First-principles data

According to DD-PBE0 on HSE06 geometries, the tantalum–magnesium complex (TaHf–MgHf) in m-hafnium oxide (charge 0, spin 1/2, about C1 symmetry, nucleus: O with 2 Hf at 1.99 to 2.06 Å and 1 Mg at 2.01 Å, 2.77 Å from the atom with the most spin) (remark: this charge is never the stable one) has an a_iso(¹⁷O) of -5.30 MHz, an anisotropic ¹⁷O hyperfine coupling constant b (A∥ = a + 2b) of -4.60 MHz, a ¹⁷O quadrupolar coupling constant CQ of 0.76 MHz and a Voronoi atomic spin population ρ of 0.025 electrons. According to RPBE//rev-vdW-DF2, the reaction CH3OH* → CH3* + OH* on Mo/Si-terminated tetragonal MoSi2(110) has an activation energy from the adsorbed reactant of 1.58 eV and a transition-state energy relative to the gas-phase reactant of 1.30 eV. At the HSE06 hybrid DFT level, Mo on Ga's site in β-Ga2O3 (C2/m) (charge 0, spin 3/2, on the Ga site with 6 O at a mean 2.00 Å, about Cs symmetry, nucleus: O with 2 Ga at 1.82 Å and 1 Mo at 2.06 Å, 2.06 Å from the atom with the most spin) shows a site-projected net spin of p character (PAW sphere) of 0.027 electrons. According to HSE06-D3//r²SCAN+rVV10, PH3 on the fully Si–F terminated Si(111) surface (coverage 0.87 per nm², intact) (remark: not checked against measurements; an idealized termination) has a binding energy to the surface (negative if bound) of -0.23 eV. At the r²SCAN+rVV10//rev-vdW-DF2 level, H2 adsorbed on the Si-terminated Mo3Si(110) surface pre-covered by 14.8 O nm⁻² (1.35 nm² cell) (remark: the same calculation in rev-vdW-DF2 missed its lab check on clean surfaces; the surface itself rearranges; the layer rearranges into a lower form than its reference) shows a ΔE_ads (negative for stable adsorption) of -0.06 eV. At the DFT-LDA level, w-ZnO:Mn with Mn at 33.3% of cation sites (stress-free, one quasi-random Zn32Mn16O48 cell) (remark: the same calculation in HSE06 missed its lab check; an electronic state is unsure; a structure has almost no gap, so the k-mesh may be too coarse) shows a calculated VBM–CBM gap (counting any defect levels) of 0.00 eV. At the r²SCAN+rVV10 level, a Janus monolayer of SnS-type SiGeSe2 with the SiSe half above and the GeSe half below (relaxed from a polar start) (remark: not checked against measurements; the polarization's branch is taken from another method; another form is lower than the polar one) shows a 2D in-plane polarization Pin of 558 pC/m and an effective charge from the dipole moment per metal atom divided by its polar displacement of 4.4 e. According to rev-vdW-DF2, the band of the umbrella of CH3 bonded to N (6 modes per cell) at the reacting site after the step O-H* + HfCp(NMe2)3 → O-Hf(NMe2)3* + CpH on α-cristobalite SiO2(101) with 4.9 single silanols per nm² (1.6 nm² cell) (remark: such values missed their lab check in r2SCAN+rVV10; the product may have lower forms) has a harmonic vibrational frequency (intensity-weighted average) of 1398 cm⁻¹. At the r²SCAN+rVV10 level, wurtzite GaN alloyed with Ca and Ge at 4.17% and 4.17% of the cation sites, respectively (stress-free, one quasi-random Ga44Ca2Ge2N48 cell, uniform polarization reversal through the layered hexagonal structure) (remark: this method missed its lab check; real films switch at far lower fields) shows an intrinsic coercive field for forward switching, from the steepest slope of the energy path of 41.4 MV/cm and an intrinsic coercive field for backward switching, from the steepest slope of the energy path of 41.4 MV/cm. According to HSE06 hybrid DFT, the iron–boron complex (FeGa–BGa) in wurtzite gallium nitride (P63mc) (charge 0, spin 5/2, about C1 symmetry, nucleus: Fe with 4 N at 1.95 to 2.02 Å, part of the defect and with the most spin) (remark: transition-metal guests' couplings missed their lab check; the orbital term is left out, and may be large) has a ⁵⁷Fe hyperfine coupling constant A1 (principal values A1, A2, A3 in order of increasing magnitude) of -15.1 MHz, a ⁵⁷Fe hyperfine coupling constant A2 (principal values A1, A2, A3 in order of magnitude) of -15.2 MHz, a principal ⁵⁷Fe hyperfine coupling constant of largest magnitude of -15.7 MHz and a core-electron contribution to the iron-57 contact hyperfine constant of -27.4 MHz. At the PBEsol ΔSCF on r²SCAN+rVV10 geometries level, an O atom (bonded to C, and to Ta of the surface) of intact adsorbed EtCOOH on structurally distorted (100)-oriented cubic TaN with a bare surface (coverage 0.65 per nm²) (remark: not checked against measurements; the thin slab distorts; the surface is metastable, as it has a lower form; the slab is probably too thin, so it may be 0.4 eV off; at best metastable, as a reacted form is lower) shows a core-level O 1s binding-energy shift (relative to O bonded to C in gaseous EtCOOH, after adding the adsorbate-free surface's work function) of -2.77 eV. According to binary-encounter-Bethe (BEB) theory on G0W0 levels//ωB97X-D3(BJ), gaseous Pt(CO)3 (name: tricarbonylplatinum) (remark: not checked against measurements) has a total ionization cross section at an incident electron energy of 10 eV of 0.174 Å², a total ionization cross section at an incident electron energy of 12 eV of 1.07 Å², a total ionization cross section at an incident electron energy of 15 eV of 2.44 Å², a total ionization cross section at an incident electron energy of 20 eV of 5.19 Å², a total ionization cross section at an incident electron energy of 30 eV of 9.92 Å² and a total ionization cross section at an incident electron energy of 50 eV of 14.1 Å².